## Cu$_3$TaTi$_2$ (P2/m)
optB88-vdW results
mean density of states in a window of roughly ±0.2 eV centred on E$_F$: 1.091 states/eV per atom

## Sc2SbSe (R-3m)
DFT-LDA results
remark: without LO-TO splitting
highest Γ-point phonon frequency: 253 cm⁻¹

## HfCr2SiC4 (P3m1)
MACE-MPA-0 (machine-learned potential) results
G$_H$: 45.74 GPa
Hill Young's modulus E$_H$: 125.4 GPa
elastic stiffness coefficient c$_{11}$: 245.7 GPa
elastic stiffness coefficient c$_{12}$: 170.2 GPa
elastic stiffness coefficient c$_{13}$: 121.7 GPa
elastic stiffness coefficient c$_{33}$: 181.8 GPa

## SSeZr (P6$_3$mc)
PET-OMAD-S+D3(BJ) (machine-learned potential) results
heat of formation: -1.50 eV/atom

## Cs2ZrBr6 (P-3m1)
DFT-LDA results
V/N: 31.3 Å3/atom

## Gd3ScC (Pm-3m), on the lattice of Gd3ScO
r²SCAN results
lowest zone-center optical phonon frequency (negative if imaginary): 58.15 cm⁻¹

## PRuSr (P4/nmm)
DFT-LDA results
mean density of states in a window of roughly ±0.4 eV centred on E$_F$: 0.554 states/eV per atom

## LaSiZn (Pmmm)
GGA-PBEsol results
mean density of states in a window of roughly ±0.2 eV centred on E$_F$: 0.600 states/eV per atom
G$_H$: 59.27 GPa
Hill Young's modulus E$_H$: 143.3 GPa
directionally averaged bare plasma frequency: 3.091 eV
direction-averaged ρλ: 19.71 10⁻¹⁶ Ω m²
Hill-averaged Poisson ratio: 0.209